Calculated properties

At the r²SCAN+U level, Ni$_{2}$Ge$_{3}$O$_{8}$ (C2/m, #12) shows a density of 5.79 g/cm³ and an energy above competing phases of 78 meV/atom.
According to r2SCAN, Sc$_{3}$PtGe$_{3}$ (C2/m, #12) has a density of 7.04 g/cm³, an energy above competing phases of 20 meV/atom, a cohesive energy of 5.18 eV/atom and a states at Fermi level of 0.42 per eV per atom.